First-principles data

1. Si(111):Cl with one Cl per top Si, etch step F(g) → F (on the site's own Si), with none of the surface's bonds parted (the first reaction of F• near the Si-Si back bond of (*Si)3SiCl), 1.15 nm² surface cell: r2SCAN+rVV10 (remark: its electronic state is in doubt) d(Si–F) of the new bond in the product 1.65 Å
2. a-SiO2 slab carrying 1.4 free OH per nm² of surface, etch step (*O)3Si(OH) + HF(g) + NH3(g) → (*O)2SiF(OH) + *OH + NH3(g) (HF breaking the Si-O back bond, with NH3 as the proton's relay), four-coordinate Si site, Si-O = 1.62/1.64/1.64/1.66 Å in the initial state, 1.66 Å bond dissociates, 1.45 nm² periodic cell: r2SCAN+rVV10 (remark: one patch of a glass that a learned potential made; one site of one small amorphous model; the surface is metastable, as it has a lower form) newly formed Si–F bond distance in the product state 1.59 Å, newly formed O–H bond distance in the product state 0.96 Å